Computed values

We ran r²SCAN on tetragonal Y₂Co₄Si₃P (P4mm) (-2% uniaxial deformation along [110]) and found that its total magnetic moment per atom is 0.12 μ_B/atom.
When monoclinic Pt₂TiTeSe₅ (Cm) (in the Pt₂PdTeSe₅ lattice) is calculated with GGA-PBEsol, the bulk modulus K is 66 GPa.
We ran MACE-MPA-0 (machine-learned potential) on RhPd4Zn5 (P4/mmm) and found that its mean atomic volume is 14.3 Å3/atom.
We ran LDA on orthorhombic CdZn₂STe₂ (C222) (biaxially strained by -1% in the (001) plane) and found that its mean atomic volume is 23.3 Å3/atom.